Calculated properties

* gaseous RhOF⁻, quartet, anion of: fluorooxorhodium: PBE0-D3(BJ)//ωB97X-D3(BJ) (remark: the doublet is spin-contaminated, so the true gap may differ much) doublet–quartet electronic energy gap (ED − EQ) 0.24 eV
* gaseous Fe(CO)3(NH3)⁺, quartet, cation of: amminetricarbonyliron: B2GP-PLYP-D3(BJ)//ωB97X-D3(BJ) (remark: a ground state's spin is unsure) doublet–quartet electronic energy gap (ED − EQ) -0.08 eV
* gaseous MoCl4(NCMe)⁻, quartet, anion of: (acetonitrile)tetrachloromolybdenum: B2GP-PLYP-D3(BJ)//ωB97X-D3(BJ) (remark: the doublet is spin-contaminated, so the true gap may differ much) doublet–quartet electronic energy gap (ED − EQ) 0.55 eV
* gaseous Ti(OiPr), name: isopropoxotitanium: r²SCAN-D4//ωB97X-D3(BJ) (remark: the doublet is spin-contaminated, so the true gap may differ much; a ground state's spin is unsure) doublet–quartet electronic energy gap (ED − EQ) 0.19 eV
* gaseous CoCp(PH3)⁺, quartet, cation of: (cyclopentadienyl)(phosphine)cobalt: PBE0-D3(BJ)//ωB97X-D3(BJ) (remark: the doublet is spin-contaminated, so the true gap may differ much) doublet–quartet electronic energy gap (ED − EQ) 0.46 eV
* gaseous IrCl3(OH), name: trichloro(hydroxo)iridium: r²SCAN-D4//ωB97X-D3(BJ) doublet–quartet electronic energy gap (ED − EQ) 0.42 eV
* gaseous MoCl4⁻, quartet, anion of: molybdenum tetrachloride: PBE0-D3(BJ)//ωB97X-D3(BJ) (remark: the doublet is spin-contaminated, so the true gap may differ much) doublet–quartet electronic energy gap (ED − EQ) 0.48 eV
* gaseous HfCp2⁻, quartet, anion of: bis(cyclopentadienyl)hafnium: B2GP-PLYP-D3(BJ)//ωB97X-D3(BJ) (remark: more diffuse functions might bind the anion more) doublet–quartet electronic energy gap (ED − EQ) 0.08 eV
* gaseous NiS⁺, quartet, cation of: nickel monosulfide: PBE0-D3(BJ)//ωB97X-D3(BJ) (remark: the doublet is spin-contaminated, so the true gap may differ much) doublet–quartet electronic energy gap (ED − EQ) 0.21 eV
* gaseous TaMeCl, name: chloro(methyl)tantalum: PBE0-D3(BJ)//ωB97X-D3(BJ) (remark: the doublet is spin-contaminated, so the true gap may differ much; a ground state's spin is unsure) doublet–quartet electronic energy gap (ED − EQ) 0.14 eV
* gaseous Co(acac)⁺, quartet, cation of: (acetylacetonato)cobalt: ωB97M-V//ωB97X-D3(BJ) doublet–quartet electronic energy gap (ED − EQ) 0.49 eV
* gaseous RhF⁺, quartet, cation of: rhodium monofluoride: ωB97M-V//ωB97X-D3(BJ) (remark: the doublet is spin-contaminated, so the true gap may differ much) doublet–quartet electronic energy gap (ED − EQ) 0.36 eV
* gaseous Co(OMe)⁻, quartet, anion of: methoxocobalt: r²SCAN-D4//ωB97X-D3(BJ) (remark: the doublet is spin-contaminated, so the true gap may differ much) doublet–quartet electronic energy gap (ED − EQ) 0.48 eV
* gaseous ZrCp(NMe2)⁻, quartet, anion of: (cyclopentadienyl)(dimethylamido)zirconium: ωB97M-V//ωB97X-D3(BJ) (remark: a ground state's spin is unsure) doublet–quartet electronic energy gap (ED − EQ) -0.14 eV
* gaseous RhHF2⁺, quartet, cation of: difluorohydridorhodium: ωB97M-V//ωB97X-D3(BJ) doublet–quartet electronic energy gap (ED − EQ) 0.35 eV
* gaseous RuS2⁻, quartet, anion of: ruthenium disulfide: r²SCAN-D4//ωB97X-D3(BJ) (remark: a ground state's spin is unsure) doublet–quartet electronic energy gap (ED − EQ) 0.19 eV